DFT results

Calculations on [Ga(HO2)(H2O)5]²⁺(aq) (octahedral, singlet, ligand bound by 1 O, protonated at O; ligand, in any protonation state: peroxide) with ωB97M-V/SMD//B3LYP-D4 with no outer waters yield a Wiberg index of the gallium–oxygen bond to the ligand of 0.58, a min. Ga–O(aqua) Wiberg bond order (WBO) of 0.36 and a max. WBI(Ga–OH2) of 0.39.